Cl at the coincidence interface between Ru(0001) and bcc Ta(110) (most stable site, one solute atom per 0.76 nm², matched at 6:5 surface cells, rotated by 19.5°, Ta strained by 0.2% and -1.8%) was studied in r2SCAN (remark: an idealized interface, with no sites tried inside the Ta), where its nearest Ru neighbour distance from the Cl solute equals 2.31 Å, its nearest Ta neighbour distance from the Cl solute equals 2.40 Å, its atoms-in-molecules (AIM) charge of the Cl solute atom equals -0.69 e and its Voronoi atomic volume of segregated Cl equals 14.9 Å^3.